Simulation summary

crystal & space group & system & method & remark & result \\
\hline
Ta$_{3}$Ru$_{2}$ & No. 166 & - & PBEsol & - & wavenumber of the lowest-lying optical phonon at the Brillouin zone centre (negative if imaginary) 27.48 cm^-1 \\
Mn$_{2}$Ni$_{3}$ & No. 166 & -2.4% isotropic strain within the (10$\bar{1}$0) plane & PBEsol & - & cell volume per atom 10.0 Å^3/atom \\
Sb$_{2}$S$_{2}$Se & No. 166 & - & HSE06+D3 & - & cell volume per atom 25.3 Å^3/atom \\
Sc$_{2}$In$_{3}$AlN$_{6}$ & No. 156 & +3.6% isotropic strain within the (0001) plane & PBEsol & - & strain energy 37.96 meV atom⁻¹; average in-plane stress (σ$_{xx}$ + σ$_{yy}$)/2 (tensile > 0) 14.26 GPa \\
Cu$_{3}$AsTe$_{4}$ & No. 121 & with the lattice vectors of Cu$_{3}$SbTe$_{4}$ & r2SCAN & - & average nearest-neighbour interatomic distance 2.606 Å; mean bond length between the As site and its 4 nearest neighbours 2.737 Å \\
NbRu$_{4}$Al$_{3}$ & No. 65 & under biaxial strain of +1.6% in the (100) plane, other dimensions fixed & r2SCAN & - & electronic DOS in a window of about ±0.2 eV centered on the Fermi energy 0.439 states/eV per atom; strain energy 11.61 meV atom⁻¹; average in-plane stress (σ$_{xx}$ + σ$_{yy}$)/2 (tensile > 0) 8.050 GPa \\
Mg$_{2}$Cd$_{2}$S$_{2}$SeTe & No. 38 & - & LDA & - & harmonic average of the effective mass of holes over crystal directions 0.388 m0 \\
thulium oxyselenide & No. 164 & - & PBEsol+SOC & - & net magnetization 0.67 μB per atom \\
LaScO & P4/nmm & - & MACE-MPA-0 (machine-learned potential) & - & B$_{0}$ 39 GPa \\
CoRh$_{3}$Sb$_{4}$S$_{4}$ & No. 146 & - & PET-OMat-S (machine-learned potential) & - & stiffness matrix element C44 81.90 GPa; Poisson's ratio (Hill) 0.253; longitudinal acoustic velocity (polycrystalline average) 5.381 km/s; transverse elastic wave velocity in the polycrystal 3.096 km/s; Θ$_{D}$ (elastic) 388.6 K \\
alpha-tungsten hexachloride & - & - & HLE17 & doubtful & electron band mass 1.94 m0 \\
AsAt$_{3}$ & No. 148 & - & rev-vdW-DF2 & without LO-TO splitting & highest Γ-point phonon frequency 174 cm^-1 \\